Simulation summary

melt-quenched amorphous Ge-Se-Te-Sb (27 at.% Se, 18 at.% Te and 5 at.% Sb, balance Ge) by r2SCAN+rVV10 (remark: a learned potential made the glass; this method failed its lab check; its conductivities tend to be low) -> Allen-Feldman thermal conductivity at 300 K 0.184 W/(m K), thermal diffusivity at 300 K 0.130 mm²/s
melt-quenched amorphous silicon lanthanum aluminum oxide (La/(Si+La+Al) = 0.35, Al/(Si+La+Al) = 0.13) by r2SCAN+rVV10 (remark: a learned potential made the glass) -> density 4.11 g/cm³